Computed values

Within DFT (LDA), TiMoSe2Te2 [P3m1] is found to have a density of states within about 0.4 eV of the Fermi level of 0.504 states/eV per atom. The (11-20) surface plane of Nb4W2Mo3 [P-3m1] (9.0 Å slab) was studied in r2SCAN+SOC (remark: doubtful: it includes the strain energy of another functional's geometry), where its surface energy equals 2.83 J/m2. Mg2HgZn2Se5 [I-4m2] was studied in HSEsol, where its calculated smallest direct gap equals 1.764 eV. Ga2GeSe [I-42d] was studied in r2SCAN+D3(BJ), where its formation energy equals -0.35 eV/atom. Within r2SCAN+D3(BJ), a sheet of NiO2 [R-3m] (2 layers) is found to have a cleavage energy of 0.37 J/m2. The point defect In_{Ga} (2-fold site) in FeGa5 [I4/mcm] (1 of 20 replaced) was studied in PBEsol+DMFT, where its largest lasting moment of a d shell in the paramagnet equals 0.729 μB and its largest instantaneous moment of a d shell equals 1.820 μB. Within DFT-r2SCAN, Mn3FeB4 [Pm] is found to have a density of states within about 0.4 eV of the Fermi level of 0.347 states/eV per atom, a spin polarisation near the Fermi level of -2.99 % and a largest spin moment on one atom of 2.351 μB. The (010) surface plane of TaW2Mo4 [Cm] (7.9 Å slab) was studied in DFT-r2SCAN, where its mean distance to the nearest neighbour equals 2.574 Å, its distance between the film's outermost nuclei equals 6.287 Å and its shortest distance between two atoms equals 2.450 Å. Within DFT-HSE06, B2 NiAl is found to have a density of states within about 0.4 eV of the Fermi level of 0.283 states/eV per atom. Within r2SCAN+rVV10, the (11-20) surface of W4C3 [R-3m] (6.0 Å film) is found to have a density of states within about 0.2 eV of the Fermi level of 0.481 states/eV per atom. The point defect Hg_{Sb} in CrSbSe3 [Pnma] (1 of 8 replaced) was studied in DFT-PBEsol, where its net spin moment of the cell equals 23 μB and its largest spin moment on one atom equals 2.839 μB. A neutral Zn vacancy (site 2 of 3) in Ca6Zn5Sn [Immm] (24-atom cell) was studied in DFT (LDA), where its density of states within about 0.4 eV of the Fermi level equals 0.590 states/eV per atom. Within MACE-MPA-0 (machine-learned potential), the (001) surface of CoNi5 [P2/m] (18.0 Å film) is found to have a surface energy of 2.13 J/m2. Within r2SCAN+rVV10, P substituting for C in rhombohedral graphite (C) [R-3m] (1 in 50) is found to have a lattice constant a of 2.471 Å and a lattice constant c of 10.30 Å. Within AM05, the neutral point defect Pd_{Sb} (site 2 of 3) in Sr2CaPd3Sb4 [P-4m2] (30 atoms per supercell) is found to have a density of states within about 0.4 eV of the Fermi level of 0.459 states/eV per atom. Within SG4, the (100) surface plane of Au4Ag5In [C2/m] (7.2 Å slab) is found to have a work function of 4.30 eV. The (001) surface plane of NbSn [Cmcm] (11.1 Å slab) was studied in DFT-r2SCAN, where its mean distance to the nearest neighbour equals 2.756 Å, its distance between the film's outermost nuclei equals 8.962 Å and its shortest distance between two atoms equals 2.712 Å. Within PET-OMat-S (machine-learned potential), MgHg3S2Te2 [Cm] is found to have a volume of 31.1 Å³/atom. AgCuHgGeSe4 [I-4] was studied in DFT-HSE06, where its calculated widest gap near the Fermi level equals 0.426 eV and its calculated gap between filled and empty levels equals 0.426 eV. Within DFT-r2SCAN, a (100)-oriented slab of TaWO4 (t_film ≈ 8 Å, surface ∥ parent {001}_tet, Nb replacing the outermost Ta) (remark: doubtful: the cells may differ in a second way, such as a distortion that only some of them made, so their differences needn't come from the stated change) is found to have a work function of 3.45 eV. The (110) surface plane of Rh3Cu7 [C2/m] (3.5 Å slab) was studied in HISS, where its work function equals 4.55 eV. Within DFT-HSE06, the point defect Ga_{B} in Pd2B [Pnnm] (1 of 8 replaced) is found to have a substitution energy of 0.47 eV. Within PET-MAD-S 1.6 (machine-learned potential), SrAgCu2 [R3m] is found to have a lowest optical phonon at the zone centre (negative if imaginary) of 78.25 cm⁻¹. Within DFT-PBEsol, a (10-10)-oriented slab of YbZnPb (film thickness ~8 Å) is found to have a work function of 4.26 eV.